First-principles data

Calculations on interstitial H in amorphous In-Al-Zn oxide (In:Al:Zn = 3:1:2) with HSE06 (remark: a learned potential made the glass; not checked against measurements; the RPA puts such levels lower in energy; some of its traps are shallow in r2SCAN, and may ionise in a larger cell) yield a standard deviation over samples of the transition level (+1/-1, between each charge's most stable site) of 0.09 eV.
Calculations on interstitial H in amorphous In-Ge-O with an In/Ge atomic ratio of 5/1 with r2SCAN (remark: a learned potential made the glass; not checked against measurements; the RPA puts such levels lower in energy) yield a standard deviation over samples of the transition level (+1/-1, between each charge's most stable site, counting only the hydride at -1) of 0.12 eV.
Calculations on interstitial H in amorphous In-Sn-O with an In/Sn atomic ratio of 9/1 with HSE06 (remark: a learned potential made the glass; not checked against measurements; the RPA puts such levels lower in energy) yield a standard deviation over samples of the transition level (+1/-1, between each charge's most stable site, counting only the hydride at -1) of 0.12 eV.